DFT results

monoclinic Ga2GeI8 (C2/m), fluorine interstitial (F(i)) by the study of a defect in DD-RSH-CAM (with r²SCAN+rVV10's lattice and size correction) => defect's donor level by DD-RSH-CAM, below the conduction-band bottom 2.36 eV, defect's acceptor level by DD-RSH-CAM, above the valence-band top 0.90 eV, defect's deepest level by DD-RSH-CAM, from the nearer band edge 0.90 eV
rhombohedral Ba7Sn(BO3)6 (R-3) by HSE06 hybrid DFT => computed band gap 5.43 eV
monoclinic AgGaTeS (Cc), antimony substitutional on sulfur (SbS) by r²SCAN+rVV10, against HSE06's band edges => defect's donor level, below the conduction-band bottom 1.43 eV, defect's acceptor level, above the valence-band top 0.83 eV, defect's deepest level, from the nearer band edge 0.80 eV
(11-1) monoclinic Sr2MgTeO6 surface (C2/m) by r2SCAN meta-GGA => surface energy 1.41 J/m²
hexagonal Zr6NiSb2 (P-62m) by r²SCAN, quasi-harmonic to first order => mean linear thermal expansion at 300 K by r2SCAN 8.1 10⁻⁶/K, mean linear thermal expansion from 300 to 1000 K by r2SCAN 8.5 10⁻⁶/K, mean Grüneisen parameter at 300 K by r2SCAN 1.54, thermal pressure coefficient at 300 K by r2SCAN 2.90 MPa/K
(110) cubic Zr6Ir7Ga16 surface (Fm-3m) by r2SCAN meta-GGA => surface energy 1.45 J/m²
monoclinic MgTlAs (P2_1/m), spin-paired calculation by optB86b-vdW => volume 25.2 Å³ per atom
Ti3Ge (I-4) by DFT-LDA => shear modulus 61 GPa, Young's modulus 159 GPa
orthorhombic CsIn3O5 (Pnma) by r2SCAN meta-GGA => energy of formation -1.80 eV per atom
(110) cubic TiMoTc2 surface (Fm-3m) by r²SCAN+rVV10 => work function 4.72 eV
monoclinic Ag3Rh2IrS6 (C2/m), neutral vacancy on the sulfur sublattice (VS) by r2SCAN meta-GGA => change of the net moment by a vacancy 0.00 μB
(150) orthorhombic CuPtAsSe2 surface (Cmc2_1) by r2SCAN meta-GGA => surface energy 0.62 J/m²
tetragonal KAgTe (P4/nmm) by HSE06 hybrid DFT => computed least direct gap 1.67 eV, computed band gap with spin-orbit coupling 1.43 eV
orthorhombic HfZr2N4 (Cmcm) by the study of doping limits (r²SCAN, against HSE06's band edges) => n-type doping limit below the conduction-band bottom -1.32 eV, p-type doping limit above the valence-band top 0.50 eV
Cu13Ge2 (P-1) by DFT (PBEsol) => net moment 0.00 μB per atom
orthorhombic La4CoO8 (Cmmm) by HSE06 hybrid DFT (remark: the magnetic order is undecided) => net moment 0.00 μB per atom
monoclinic SrCu3As2 (C2/m) by r²SCAN+rVV10 => shear modulus 38 GPa, Young's modulus 97 GPa
Ca3VN3 (Cmcm), (001) surface by r2SCAN meta-GGA => surface energy 0.95 J/m²
cubic CuGa5S8 (F-43m) by r2SCAN meta-GGA => energy of formation -0.69 eV per atom
Ruddlesden-Popper Ba2SnO4 (I4/mmm), (001) surface by band alignment (HSE06, as a correction to r²SCAN) => barrier for electrons from GaN by HSE06 2.82 eV, barrier for holes from GaN by HSE06 -1.66 eV, limiting barrier from GaN by HSE06 at the most stable face -1.66 eV
orthorhombic ScMg2Cu (Cmcm) by r2SCAN meta-GGA => shear modulus 29 GPa, Young's modulus 74 GPa
(110) orthorhombic HfWO4 surface (Cmmm) by r2SCAN meta-GGA => surface energy 1.50 J/m²
Sc6Rh2In (Immm), (111) surface by r2SCAN meta-GGA => surface energy 1.31 J/m²
TaNb2Be9 (R-3m) by r2SCAN meta-GGA => net moment 0.00 μB per atom